Calculated properties

Calculations on Hf3NbAl2C2 (space group P3m1) with DFT-PBEsol yield a volume of 16 Å³ per atom.
Calculations on Mg2ZnTe3 (space group Cc, No. 9) with AMSET without the carriers' screening of phonons (r²SCAN's bands fitted to HSE06's, with spin-orbit coupling) yield a share of polar phonons in the pure crystal's scattering of holes at 900 K of 91 %, a ratio of the best axis's peak power factor with holes at 900 K by AMSET to the worst axis's at that doping of 1.2, a peak power factor with holes at 900 K by AMSET along the best axis of 11.3 μW/(cm K²), a conductivity with 10¹⁹ holes per cm³ at 900 K by AMSET of 13 S/cm and a mobility with 10¹⁹ holes per cm³ at 900 K by AMSET of 8 cm²/(V s).
Calculations on Pr3Cu4Sn4 (space group Immm, No. 71) with phonons alone in r²SCAN, at 300 K yield a mean free path of electrons at 300 K in r2SCAN of 14.7 nm.
With DFT-PBEsol, we obtain for Mg3PtAl3Ge2 (space group P-62m, No. 189) a bulk modulus of 86 GPa.
With r²SCAN+rVV10, we obtain for Zr3Ti2Ge3 (space group P63/mcm, No. 193) a shear modulus of 88 GPa and a Young's modulus of 219 GPa.
Calculations on Fe3InGe2 (space group P6/mmm, No. 191) with DFT-r2SCAN yield a density of 7.61 g/cm³, an energy above competing phases of 58 meV/atom, a cohesive energy of 4.02 eV/atom and a states at Fermi level of 0.35 per eV per atom.
Calculations on ordered Mg0.5Hg0.5Te (space group R3m, No. 160) with DFT-r2SCAN yield a density of 5.74 g/cm³ and an energy above competing phases of 10 meV/atom.
Calculations on AuAsO4 (space group C2/c, No. 15) with r²SCAN+U yield a volume of 15 Å³ per atom.
With DFT-r2SCAN, we obtain for Sr5Cr2N7 (space group P-1, No. 2) a bulk modulus of 82 GPa.
Calculations on a (100)-oriented surface of ZrFeCo (space group Imma, No. 74) with DFT-r2SCAN yield a surface energy of 2.3 J/m².
Calculations on MnNiAl (space group P63/mmc, No. 194) with DFT-r2SCAN yield a density of 6.01 g/cm³, an energy above competing phases of 25 meV/atom, a cohesive energy of 4.26 eV/atom and a states at Fermi level of 0.41 per eV per atom.
With DFT-PBEsol, we obtain for YCoAl2 (space group Cmcm, No. 63) a bulk modulus of 95 GPa.